When the reaction EtOH → OEt* + H* (by O-H scission, with the H going to the surface's N; EtOH = ethanol) on bare TaN(100) (cubic, distorted) (1.54 nm² of surface per supercell) is calculated with r2SCAN+rVV10 (remark: a structure isn't fully relaxed; the ideal slab's distortion is peculiar to this cell), the Bader atomic charge of the Ta atom taking part in the reaction, at the transition state is 1.74 e, the Bader atomic charge of the N atom taking part in the reaction, at the transition state is -1.63 e, the Bader atomic charge of the O atom taking part in the reaction, at the transition state is -1.20 e and the Bader atomic charge of the H atom taking part in the reaction, at the transition state is 0.55 e.